{"compound": "Mo substituting for Al at the Σ3 (112)[1-10] symmetric tilt grain boundary in CsCl-type NiAl", "system": "1.24 solute atoms per nm²", "method": "r2SCAN", "closest Mo-Ni approach [Å]": 2.48, "closest Mo-Al approach [Å]": 2.54, "grain boundary expansion relative to the clean boundary, measured along the boundary normal [Å]": 0.03}